When Ba2Ti5O9 in No. 123 is calculated with r2SCAN, the B0 is 185 GPa.

When Cu5Au6 in No. 71 is calculated with LDA, the B0 is 169 GPa.

When HfSiTe in No. 129 is calculated with r²SCAN+rVV10, the B0 is 54 GPa.

We ran r2SCAN on LiY(CO3)2 in I-42d and found that its B0 is 123 GPa.

We ran r²SCAN+rVV10 on IrGa15Si8Te8 in C2 and found that its B0 is 59 GPa.

We ran r2SCAN on Sr3Sc4O9 in No. 146 and found that its B0 is 133 GPa.

We ran r2SCAN on MnBe2Si in No. 160 and found that its B0 is 107 GPa.

We ran r2SCAN on Ti5Hg3 in No. 123 and found that its B0 is 116 GPa.

When Sb7O6F9 in Aem2 is calculated with r2SCAN, the B0 is 20 GPa.

When MgMo2O5 in No. 63 is calculated with r²SCAN+U, the B0 is 167 GPa.

When Ni9O10 in No. 2 is calculated with r2SCAN, the B0 is 196 GPa.

When Cs2W(O2)4 in No. 14 is calculated with r²SCAN+rVV10, the B0 is 25 GPa.